When Cu2Y2Ca (#127) is calculated with r2SCAN, the electrons per atom (filled shells, Y 4d) is 2.3, the band centre from the Fermi level (filled shells, Y 4d) is -1.61 eV, the electrons per atom (filled shells, Cu 3d) is 9.7 and the band centre from the Fermi level (filled shells, Cu 3d) is -3.25 eV.
We ran r2SCAN on Co3Cr3B8 (#25) and found that its volume is 7.6 Å³ per atom.
We ran r²SCAN+rVV10 on Sr2N (#164) and found that its states at the Fermi level per eV per atom of its element (Sr 4d) is 0.24 and its states at the Fermi level per eV per atom of its element (N 2p) is 0.11.
We ran r²SCAN+U on PuMgRbBr6 (#163) and found that its magnetisation is 0.17 T.
When La5Si3O13 (#176) is calculated with r2SCAN, the hole mass (along c) is 2.2 m_e.
When SnZnRuCo (#216) is calculated with r2SCAN, the reflectance (450 nm) is 41 %, the reflectance (550 nm) is 54 %, the reflectance (633 nm) is 57 % and the reflectance (650 nm) is 57 %.
When UThBa2S6 (#14) is calculated with r²SCAN+rVV10, the electron effective mass is 3.40 electron masses.
When TiV2Re3 (P4/mmm) is calculated with r2SCAN, the states at the Fermi level per eV per atom of its element (Ti 3d) is 0.29, the states at the Fermi level per eV per atom of its element (V 3d) is 0.28 and the states at the Fermi level per eV per atom of its element (Re 5d) is 0.51.